Simulation summary

crystal; space group; system; method; remark; net moment [μB/atom]
tetragonal NbRuO4(110); I41md; 9.6 Å thick layer; r2SCAN; -; 0.17
tetragonal Zn3AlMn4; I4/mmm; -; SOGGA; -; 1.44
rhombohedral Ni6Fe(10-11); R-3; 4.1 Å thick layer; HSE06; -; 1.18
cubic CrNaK2H6(110); Fm-3m; 5.7 Å thick layer; GAM; -; 0.30
monoclinic SnVHfS6; Cm; -; PBEsol; -; 0.11
tetragonal VCs2F4(100); I4/mmm; 8.5 Å thick layer; r2SCAN; not the ground state; 0.43
orthorhombic Ni3Fe2Mn(110); Amm2; 7.4 Å thick layer; r2SCAN; -; 2.05
Nb3VTe8; R-3m; -; rVV10; not the ground state; 0.19